a perfect crystal of fcc Cu, pulled normal to (553) at 0 K with the lateral lattice held and no shear, in its smallest cell, which allows no slip, tension positive; PBEsol; axial stress at an applied strain of 30%: 24.1 GPa; axial stress at an applied strain of 33%: 23.1 GPa